Calculated properties

[r²SCAN with spin–orbit coupling] Sb2Te3 (space group #12): valence-band spin splitting Δv = 0.00 meV, valence-band spin-splitting coefficient α = 0.00 eV Å, conduction-band spin splitting Δc = 0.00 meV, spin-splitting parameter α of the conduction band = 0.00 eV Å
[r2SCAN] Cr5MnRh6 (space group Cmmm): net spin moment = 0.0 Bohr magnetons per atom
[r2SCAN] AgTaZn2 (space group #123): Ta 5d orbital occupancy per atom = 4.6, centroid of the occupied Ta 5d PDOS (EF = 0) = -2.14 eV, Ag 4d orbital occupancy per atom = 9.9, centroid of the occupied Ag 4d PDOS (EF = 0) = -5.26 eV, Zn 3d orbital occupancy per atom = 9.9, centroid of the occupied Zn 3d PDOS (EF = 0) = -7.56 eV
[r2SCAN] NiOs3Y2 (space group #166): total DOS at the Fermi energy calculated with SOC = 0.48 per eV per atom, spin-orbit-corrected cohesive energy E_coh = 6.39 eV/atom
[r²SCAN+rVV10] Cs2O4P (space group #11): electron effective mass along b = 3.1 mₑ, electron effective mass along [101] = 5.5 mₑ
[r²SCAN shifted to the HSE06 gap] NASICON-type O24P6SrTi4: zero-frequency electronic refractive index = 1.82, high-frequency dielectric constant = 3.30, index of refraction at 589 nm = 1.86, double refraction at long wavelengths = 0.011, birefringence (λ = 589 nm) = 0.010, reciprocal dispersive power = 24
[r2SCAN] AlCHo3 (space group #221): real dielectric function ε1(633 nm) = 13, imaginary part of the relative permittivity at 633 nm = 15
[r²SCAN+rVV10 shifted to the HSE06 gap] Ag2CsK3P2 (space group #6): zero-frequency electronic refractive index = 2.53, high-frequency dielectric constant = 6.41, index of refraction at 589 nm = 3.18, double refraction at long wavelengths = 0.414, birefringence (λ = 589 nm) = 1.063, direct absorption edge (α = 1 μm⁻¹) = 2.00 eV